Computed values

Within PBEsol, InSc4N5 (R-3m) is found to have a directional harmonic mean hole mass ⟨1/mh*⟩⁻¹ of 0.386 m0.

BiI4Tl (Cmmm) was studied in PBE, where its directional harmonic mean hole mass ⟨1/mh*⟩⁻¹ equals 0.419 m0.

cubic SrSnO3 (Pm-3m) was studied in LAK (remark: doubtful), where its directional harmonic mean hole mass ⟨1/mh*⟩⁻¹ equals 1.065 m0.

Within PBE, Al2HfO6Sn (P4/mmm) is found to have a directional harmonic mean hole mass ⟨1/mh*⟩⁻¹ of 0.389 m0, a Hill shear modulus of 117.9 GPa, a polycrystalline Young's modulus (Hill) of 294.2 GPa, an elastic tensor component C11 of 338.3 GPa and an elastic tensor component C12 of 148.4 GPa.

InAlO3 (R-3c) (on the lattice of YAlO3) was studied in PBE, where its directional harmonic mean hole mass ⟨1/mh*⟩⁻¹ equals 0.725 m0.

MgZnCl4 (C2/m) was studied in PBE+D3(BJ) (remark: doubtful), where its directional harmonic mean hole mass ⟨1/mh*⟩⁻¹ equals 1.341 m0.

Within PBE, Pb4SSeTe2 (C2/m) (remark: doubtful) is found to have a directional harmonic mean hole mass ⟨1/mh*⟩⁻¹ of 0.133 m0.

Sr3HfTi2O9 (P4/mmm) (at 2.5 GPa) was studied in PBEsol, where its directional harmonic mean hole mass ⟨1/mh*⟩⁻¹ equals 1.232 m0.

Within PBEsol, ordered Cd0.4Mg0.4Zn0.2Te (R3m) is found to have a directional harmonic mean hole mass ⟨1/mh*⟩⁻¹ of 0.244 m0.

Within PBE, lithium arsenide (Li3As) (P6/mmm) is found to have a directional harmonic mean hole mass ⟨1/mh*⟩⁻¹ of 0.583 m0.

Within r2SCAN, Hf3N8Si3 (P-6) is found to have a directional harmonic mean hole mass ⟨1/mh*⟩⁻¹ of 3.112 m0, a Hill shear modulus of 46.31 GPa, a polycrystalline Young's modulus (Hill) of 127.4 GPa, an elastic tensor component C11 of 238.2 GPa and an elastic tensor component C12 of 163.1 GPa.

Within LDA, zirconium tetrachloride (ZrCl4) (P2/c) (pressure: 2 GPa) (remark: doubtful) is found to have a directional harmonic mean hole mass ⟨1/mh*⟩⁻¹ of 1.181 m0.

Within GFN1-xTB (tight binding), alpha-silicon nitride (-1.5% [0001] uniaxial strain) (remark: doubtful) is found to have a directional harmonic mean hole mass ⟨1/mh*⟩⁻¹ of 2.582 m0.

O6Pb2SnTi (I4/m) was studied in SCAN (remark: doubtful), where its directional harmonic mean hole mass ⟨1/mh*⟩⁻¹ equals 0.650 m0.

Within r2SCAN, aluminum oxide (Al2O3) (Pna21) ((001) biaxial strain, ε = +1%) (remark: doubtful) is found to have a directional harmonic mean hole mass ⟨1/mh*⟩⁻¹ of 2.600 m0.

In2Ga6Se5S3 (P3m1) (+1.6% uniaxial strain along [11-20], other dimensions held) was studied in PBE+D3(BJ), where its directional harmonic mean hole mass ⟨1/mh*⟩⁻¹ equals 0.239 m0, its energy relative to the unstrained structure equals 1.501 meV/atom and its σ_uniaxial (tensile > 0) equals 1.350 GPa.

Within r2SCAN, NaNbSe2 (P63/mmc) (+2.4% biaxial strain in the (0001) plane, other dimensions held) is found to have a directional harmonic mean hole mass ⟨1/mh*⟩⁻¹ of 0.709 m0.

tungsten(VI) oxide (WO3) (Im-3) (strained +1.8% in shear between [001] and [110]) was studied in PBE (remark: doubtful), where its directional harmonic mean hole mass ⟨1/mh*⟩⁻¹ equals 1.903 m0.

ordered Ge0.5Sn0.5O (P4mm) was studied in PBE, where its directional harmonic mean hole mass ⟨1/mh*⟩⁻¹ equals 1.142 m0.

AlGa2O6Sc (R3) (R3 atomic arrangement with 54% mixed pairs) was studied in r2SCAN (remark: doubtful), where its directional harmonic mean hole mass ⟨1/mh*⟩⁻¹ equals 2.215 m0.

Within WC, ordered Ge0.25Si0.75C (P3m1) is found to have a directional harmonic mean hole mass ⟨1/mh*⟩⁻¹ of 0.596 m0.

BiLi2NbO6 (R-3) was studied in PW91, where its directional harmonic mean hole mass ⟨1/mh*⟩⁻¹ equals 2.085 m0.

Se5TaV (Pm) ((001) biaxial strain, ε = +1%) was studied in PBE+D3(BJ) (remark: doubtful: the gap is so narrow that the bands may be inverted), where its directional harmonic mean hole mass ⟨1/mh*⟩⁻¹ equals 1.432 m0.

GeSbScSe5Sn (P3m1) ((0001) biaxial strain, ε = -2%) was studied in rVV10 (remark: doubtful: the gap is so narrow that the bands may be inverted), where its directional harmonic mean hole mass ⟨1/mh*⟩⁻¹ equals 0.472 m0.